Computed values

1. diamond-cubic Ge [Fd-3m], K on Ge's site: HSE06 (remark: a further charge may be stable; this method missed its lab check) maximum stable charge state 0.00 e
2. Co substituting for Al at the (211) twin boundary in θ-CuAl2, 2.71 solute atoms per nm²: PBEsol + Landauer transport (remark: the same calculation in r2SCAN missed its lab check on pure metals' clean boundaries; may include another fault beside the boundary; what a magnetic solute adds depends strongly on the functional; the functionals differ on the solute's moment; may not be converged; its magnetic state is unsure) excess specific resistance relative to the clean boundary 0.443 fΩ m², area-normalized resistance 1.31 fΩ m², R̄ 56.4 %, Landauer conductance divided by cross-sectional area 0.4306 ×10¹⁵ S/m²